DFT results

Crystal	Symmetry	System	Theory	Remark	Result
YSeF	P4/nmm	neutral Y vacancy (V$_\text{Y}$), supercell of 24 atoms	DFT (r2SCAN)	doubtful: the moment doesn't fit the electron count, so bands are partly filled on this k-mesh	net μ$_{spin}$ per cell 0.778 μB; maximum atom-resolved spin moment 0.373 μB
Ti4CrAlN2	P-6m2	neutral Cr-on-Al antisite, 32-atom cell	HSE12s	doubtful	net μ$_{spin}$ per cell 14.51 μB
Pb3O4	Pbam	P substituting for O (3-fold site), 1 in 16	DFT (PBEsol)	doubtful	net μ$_{spin}$ per cell 0.373 μB; maximum atom-resolved spin moment 0.105 μB
orthorhombic CuGeO$_3$	-	Ru-on-Ge substitution (Ru$_\text{Ge}$), doped with 25% ruthenium	rVV10	not the ground state; doubtful: the moment doesn't fit the electron count, so bands are partly filled on this k-mesh	net μ$_{spin}$ per cell 1.532 μB; maximum atom-resolved spin moment 0.318 μB
CrVP2O8F2	P-1	neutral P vacancy, 28-atom cell	DFT (r2SCAN)	-	net μ$_{spin}$ per cell 1 μB; maximum atom-resolved spin moment 1.001 μB
KTaO3	Pm-3m	Pd substituting for Ta, 1 in 7	DFT (PBEsol)	doubtful	net μ$_{spin}$ per cell 0.165 μB; maximum atom-resolved spin moment 0.009 μB
RbAmCO$_5$	P6$_3$/mmc	neutral C vacancy (V$_\text{C}$), supercell of 48 atoms	PBEsol+SOC	-	net μ$_{spin}$ per cell 18.49 μB; maximum atom-resolved spin moment 3.831 μB; largest orbital moment magnitude on any atom 1.625 μB
RbSe	P31m	Bi-on-Se substitution (Bi$_\text{Se}$) (site 2 of 2), site fraction 1/18	PBEsol+D3(BJ)	-	net μ$_{spin}$ per cell 1 μB; maximum atom-resolved spin moment 0.614 μB
Ca$_2$NiWO$_6$	P2$_1$/c	Mn-on-Ni substitution (Mn$_\text{Ni}$), site fraction 1/4	DFT (LDA)	doubtful: the moment doesn't fit the electron count, so bands are partly filled on this k-mesh	net μ$_{spin}$ per cell 10.6 μB; maximum atom-resolved spin moment 4.190 μB
MgPbSnSe3	P3m1	neutral Pb-on-Se antisite (next to 3 Mg and 3 Sn), 54-atom cell	hybrid DFT (HSE06)	doubtful: a hybrid seldom loses a moment, so this one has probably kept a false state from its start	net μ$_{spin}$ per cell 0.000 μB; maximum atom-resolved spin moment 0.000 μB
Lu$_2$Si$_2$O$_7$	C2/m	Sn-on-Lu substitution (Sn$_\text{Lu}$), site fraction 1/6	DFT (r2SCAN)	-	net μ$_{spin}$ per cell 1 μB; maximum atom-resolved spin moment 0.246 μB
Li5NbO5	C2/c	neutral Li vacancy (site 1 of 3), 44-atom cell	TASK	-	net μ$_{spin}$ per cell 1 μB; maximum atom-resolved spin moment 0.226 μB
monoclinic ZrO2	P21/c	W substituting for Zr, 1 in 8	SCAN	-	net μ$_{spin}$ per cell 2 μB
double perovskite Ba$_2$MgMoO$_6$	-	Cl-on-O substitution (Cl$_\text{O}$), site fraction 1/24	DFT (LDA)	doubtful	net μ$_{spin}$ per cell 0.287 μB; maximum atom-resolved spin moment 0.070 μB
CuBS2	I-42d	Pb substituting for Cu, 10% Pb	DFT (LDA)	doubtful	net μ$_{spin}$ per cell 0.001 μB; maximum atom-resolved spin moment 0.000 μB
YSc$_3$Al$_3$N$_7$	Cm	neutral Al vacancy (V$_\text{Al}$) (site 3 of 3), supercell of 42 atoms	DFT (PBEsol)	doubtful: the moment doesn't fit the electron count, so bands are partly filled on this k-mesh	net μ$_{spin}$ per cell 1.879 μB; maximum atom-resolved spin moment 0.361 μB
alpha-cristobalite GeO$_2$	P4$_1$2$_1$2	Be-on-Ge substitution (Be$_\text{Ge}$), site fraction 1/8	MGGAC	-	net μ$_{spin}$ per cell 2 μB; maximum atom-resolved spin moment 0.444 μB
2H-SnS$_2$	-	Ru-on-Sn substitution (Ru$_\text{Sn}$), site fraction 1/9	rVV10	-	net μ$_{spin}$ per cell 1.918 μB; maximum atom-resolved spin moment 0.806 μB
InAlS$_3$	-	P-on-S substitution (P$_\text{S}$) (site 1 of 3) in a sheet, site fraction 1/24	DFT (PBEsol)	-	net μ$_{spin}$ per cell 1 μB; maximum atom-resolved spin moment 0.449 μB
HfSn$_2$SiO$_8$	I-4m2	neutral Hf vacancy (V$_\text{Hf}$), supercell of 48 atoms	DFT (PBEsol)	-	net μ$_{spin}$ per cell 4 μB; maximum atom-resolved spin moment 0.380 μB
clinopyroxene MnGeO$_3$	-	Bi-on-Ge substitution (Bi$_\text{Ge}$), site fraction 1/8	DFT (r2SCAN)	not the ground state	net μ$_{spin}$ per cell 39 μB; maximum atom-resolved spin moment 4.365 μB
BiAt	C2/m	Pb-on-Bi substitution (Pb$_\text{Bi}$) (5-fold site), site fraction 1/12	DFT (LDA)	doubtful	net μ$_{spin}$ per cell 0.497 μB; maximum atom-resolved spin moment 0.094 μB
TiMo$_2$Se$_2$Te$_4$	P3m1	neutral Mo vacancy (V$_\text{Mo}$) (site 2 of 2), supercell of 36 atoms	MS0	doubtful: the moment doesn't fit the electron count, so bands are partly filled on this k-mesh	net μ$_{spin}$ per cell 0.569 μB; maximum atom-resolved spin moment 0.085 μB
Cs$_2$N$_3$Br	P4/mbm	neutral Cs vacancy (V$_\text{Cs}$), supercell of 24 atoms	DFT (PBEsol)	-	net μ$_{spin}$ per cell 1 μB; maximum atom-resolved spin moment 0.060 μB